r²SCAN+rVV10 run on one O2 molecule on free-standing monolayer h-BN with a six-atom hole (one ring) whose 6 rim atoms each carry one H, in its physisorption well (remark: the molecule can also react with the sheet) finished: O-O bond length in the molecule = 1.224 Å, maximum displacement of the membrane atoms = 0.32 Å, net spin magnetisation = 2 μ_B